Compound  Symmetry  Method  Remark  Energy of mixing from In4GaAs5 and In4AlAs5 in the R3m structure [meV/atom]
In8AlGaAs10  Pm  PBEsol+D3(BJ)  doubtful: it includes the strain energy of another functional's geometry  0.349